DFT results

Compound, Symmetry, Functional, Remark, Calculated band gap [eV], experiment
Sr4MgRu3O12, Im-3m, HSE, -, 0.8, -
Sr2NiPt4Ge3, P-4m2, HSE, -, 0.0, -
Ti₂AlCs₃O₇, "C2/c, No. 15", HSE, -, 5.9, -
RuPu₃Cs₂O₁₂, "C2/m, No. 12", r²SCAN, -, 0.3, -
Cs2PbI2Br2, I4/mmm, r²SCAN+rVV10, -, 2.4, -
MoDyO₄Cl, "C2/m, No. 12", r²SCAN, 4f levels left out, 3.0, -
Cs5CdNi4F15, P63/mmc, r²SCAN+U, -, 4.9, -
ReCsF₈, "P4/nmm, No. 129", r²SCAN, -, 2.3, -
SnRbAs, "P3m1, No. 156", HSE, -, 0.7, -
Mn₂Ba₂P₂N, "C2/m, No. 12", HSE, -, 0.0, -
Sr₃Ba₄, "P6/mmm, No. 191", r²SCAN, -, 0.0, -
SrMnTaO5, C2/c, HSE, -, 2.9, -
ilmenite MnCoO₃, -, GW (G0W0@r²SCAN), -, 1.2, -
Y₂GdSbO₇, "Cmcm, No. 63", HSE, -, 4.9, "Y2GdSbO7 (pyrochlore, Fd-3m): optical gap 2.44 eV"
Y6SiSe3S2, C2/m, r²SCAN, -, 0.0, -
VPdK₂S₄, "Fddd, No. 70", HSE, -, 0.7, -